Computed values

[HSE06+SOC] AgCuAl2O4 in P-6m2, electrons: Seebeck coefficient at 300 K (doping 1e+18 per cm³) = -489 μV/K, Seebeck coefficient at 300 K (doping 1e+19 per cm³) = -294 μV/K, Seebeck coefficient at 300 K (doping 1e+20 per cm³) = -121 μV/K, Seebeck coefficient at 300 K (doping 1e+21 per cm³) = -21 μV/K
[r2SCAN+SOC] Na2C2O4 in P21/c, electrons as charge carriers: Seebeck coefficient at 300 K (doping 1e+18 per cm³) = -634 μV/K, Seebeck coefficient at 300 K (doping 1e+19 per cm³) = -437 μV/K, Seebeck coefficient at 300 K (doping 1e+20 per cm³) = -243 μV/K, Seebeck coefficient at 300 K (doping 1e+21 per cm³) = -81 μV/K
[HSE06+SOC] GaRhF6 in R-3, holes (remark: The holes are so heavy that they may hop rather than move in bands, which the calculation assumes): Seebeck coefficient at 300 K (doping 1e+18 per cm³) = 837 μV/K, Seebeck coefficient at 300 K (doping 1e+19 per cm³) = 639 μV/K, Seebeck coefficient at 300 K (doping 1e+20 per cm³) = 440 μV/K, Seebeck coefficient at 300 K (doping 1e+21 per cm³) = 240 μV/K
[HSE06+SOC] Rb2CuCl3 (rubidium copper chloride) in Pnma, p-type carriers (remark: The holes are so heavy that they may hop rather than move in bands, which the calculation assumes): Seebeck coefficient at 300 K (doping 1e+18 per cm³) = 761 μV/K, Seebeck coefficient at 300 K (doping 1e+19 per cm³) = 563 μV/K, Seebeck coefficient at 300 K (doping 1e+20 per cm³) = 364 μV/K, Seebeck coefficient at 300 K (doping 1e+21 per cm³) = 159 μV/K
[r2SCAN+SOC] Ga4GeSb2Te in I-42m, electrons as charge carriers (remark: The undoped crystal's own electrons and holes change the coefficient by 10 μV/K or more up to 10¹⁸ per cm³ at 600 K and up to 10¹⁹ at 900 K, and the second set's often at heavier doping and lower temperature too. Those values hang on the gap, and on giving electrons and holes the same relaxation time. r2SCAN usually makes a gap too narrow. HSE06 gives these bands a gap of 0.74 eV): Seebeck coefficient at 300 K (doping 1e+18 per cm³) = -310 μV/K, Seebeck coefficient at 300 K (doping 1e+19 per cm³) = -142 μV/K, Seebeck coefficient at 300 K (doping 1e+20 per cm³) = -55 μV/K
[r2SCAN+SOC] Sr5CaSe6 (strontium calcium selenide) in C2/m, electrons as charge carriers: Seebeck coefficient at 300 K (doping 1e+18 per cm³) = -492 μV/K, Seebeck coefficient at 300 K (doping 1e+19 per cm³) = -296 μV/K, Seebeck coefficient at 300 K (doping 1e+20 per cm³) = -122 μV/K, Seebeck coefficient at 300 K (doping 1e+21 per cm³) = -28 μV/K
[r2SCAN+SOC] CaAu2F12 (calcium gold fluoride) in P-4m2, p-type carriers: Seebeck coefficient at 300 K (doping 1e+18 per cm³) = 701 μV/K, Seebeck coefficient at 300 K (doping 1e+19 per cm³) = 504 μV/K, Seebeck coefficient at 300 K (doping 1e+20 per cm³) = 309 μV/K, Seebeck coefficient at 300 K (doping 1e+21 per cm³) = 139 μV/K
[r2SCAN+SOC] CuPt-ordered GaAlAs2 in R3m, holes: Seebeck coefficient at 300 K (doping 1e+18 per cm³) = 462 μV/K, Seebeck coefficient at 300 K (doping 1e+19 per cm³) = 271 μV/K, Seebeck coefficient at 300 K (doping 1e+20 per cm³) = 117 μV/K, Seebeck coefficient at 300 K (doping 1e+21 per cm³) = 45 μV/K
[r2SCAN+SOC] Ba2SeO5 in I4mm, p-type carriers (remark: The holes are so heavy that they may hop rather than move in bands, which the calculation assumes): Seebeck coefficient at 300 K (doping 1e+18 per cm³) = 721 μV/K, Seebeck coefficient at 300 K (doping 1e+19 per cm³) = 523 μV/K, Seebeck coefficient at 300 K (doping 1e+20 per cm³) = 328 μV/K, Seebeck coefficient at 300 K (doping 1e+21 per cm³) = 153 μV/K
[r2SCAN+SOC] La2Zr2O7 in Fd-3m, electrons: Seebeck coefficient at 300 K (doping 1e+18 per cm³) = -518 μV/K, Seebeck coefficient at 300 K (doping 1e+19 per cm³) = -322 μV/K, Seebeck coefficient at 300 K (doping 1e+20 per cm³) = -151 μV/K, Seebeck coefficient at 300 K (doping 1e+21 per cm³) = -86 μV/K
[r2SCAN+SOC] SrTiF6 in Fm-3m, holes (remark: The holes are so heavy that they may hop rather than move in bands, which the calculation assumes): Seebeck coefficient at 300 K (doping 1e+18 per cm³) = 853 μV/K, Seebeck coefficient at 300 K (doping 1e+19 per cm³) = 654 μV/K, Seebeck coefficient at 300 K (doping 1e+20 per cm³) = 456 μV/K, Seebeck coefficient at 300 K (doping 1e+21 per cm³) = 258 μV/K
[HSE06+SOC] Ti2FeNiSb2 (titanium iron nickel antimonide) in R3m, p-type carriers: Seebeck coefficient at 300 K (doping 1e+18 per cm³) = 638 μV/K, Seebeck coefficient at 300 K (doping 1e+19 per cm³) = 441 μV/K, Seebeck coefficient at 300 K (doping 1e+20 per cm³) = 256 μV/K, Seebeck coefficient at 300 K (doping 1e+21 per cm³) = 117 μV/K
[r2SCAN+SOC] Zr3SnO8 (zirconium tin oxide) in I-42m, electrons as charge carriers: Seebeck coefficient at 300 K (doping 1e+18 per cm³) = -529 μV/K, Seebeck coefficient at 300 K (doping 1e+19 per cm³) = -335 μV/K, Seebeck coefficient at 300 K (doping 1e+20 per cm³) = -175 μV/K, Seebeck coefficient at 300 K (doping 1e+21 per cm³) = -104 μV/K
[r2SCAN+SOC] CsAs4F13 in I-4, p-type carriers (remark: The holes are so heavy that they may hop rather than move in bands, which the calculation assumes): Seebeck coefficient at 300 K (doping 1e+18 per cm³) = 726 μV/K, Seebeck coefficient at 300 K (doping 1e+19 per cm³) = 528 μV/K, Seebeck coefficient at 300 K (doping 1e+20 per cm³) = 330 μV/K, Seebeck coefficient at 300 K (doping 1e+21 per cm³) = 138 μV/K
[r2SCAN+SOC] Bi2MoO6 (bismuth molybdenum oxide) in Cmce, p-type carriers (remark: The undoped crystal's own electrons and holes change the coefficient by 10 μV/K or more up to 10¹⁹ per cm³ at 600 K and up to 10²⁰ at 900 K, and the second set's often at heavier doping and lower temperature too. Those values, of which some even have their sign reversed, hang on the gap, and on giving electrons and holes the same relaxation time. r2SCAN usually makes a gap too narrow. HSE06 gives these bands a gap of 1.02 eV): Seebeck coefficient at 300 K (doping 1e+18 per cm³) = 740 μV/K, Seebeck coefficient at 300 K (doping 1e+19 per cm³) = 543 μV/K, Seebeck coefficient at 300 K (doping 1e+20 per cm³) = 346 μV/K, Seebeck coefficient at 300 K (doping 1e+21 per cm³) = 157 μV/K
[HSE06+SOC] Ba2BiTaO6 in C2/m, holes: Seebeck coefficient at 300 K (doping 1e+18 per cm³) = 479 μV/K, Seebeck coefficient at 300 K (doping 1e+19 per cm³) = 287 μV/K, Seebeck coefficient at 300 K (doping 1e+20 per cm³) = 125 μV/K, Seebeck coefficient at 300 K (doping 1e+21 per cm³) = 40 μV/K